Computed values

| compound | system | theory | remark | result |
|---|---|---|---|---|
| thermal ALD of Mo on Mo(111) using CpMo(CO)2(NO) followed by H2O | doses: 10 Pa for 2 s then 100 Pa for 10 s, with 5 s purges | a mean-field microkinetic model on rev-vdW-DF2 (worse than guessing on published processes) | this model missed its lab check; the precursor already loosens a ligand as it lands; the model has no sink for the precursor's carbon, so any that stays limits growth; saturation is unsure, as dense layers rebuild the surface; self-limited growth, with solid MoO2 favoured | net growth per cycle of molybdenum at a deposition temperature of 200 °C 0.86 atoms/nm²; net growth per cycle of molybdenum at a deposition temperature of 300 °C 4.7 atoms/nm² |
| thermally activated ALD of MoSi2 on the silicon-terminated (10-11) plane of its hexagonal form, dosing MoBr4 and then Si2H6 | doses: 10 Pa for 2 s then 100 Pa for 10 s, with 5 s purges | a mean-field microkinetic model on rev-vdW-DF2 (worse than guessing on published processes) | this model missed its lab check; growth from the precursor alone may be false; some by-products' volatility is assumed; saturation is unsure, as dense layers rebuild the surface; self-limited growth; the amount may depend on the film's assumed reach | net growth per cycle of molybdenum at a deposition temperature of 200 °C 6.5 atoms/nm²; net growth per cycle of silicon at a deposition temperature of 200 °C 13 atoms/nm²; net growth per cycle of molybdenum at a deposition temperature of 300 °C 15 atoms/nm²; net growth per cycle of silicon at a deposition temperature of 300 °C 30 atoms/nm²; net growth per cycle of molybdenum at a deposition temperature of 400 °C 17 atoms/nm²; net growth per cycle of silicon at a deposition temperature of 400 °C 34 atoms/nm² |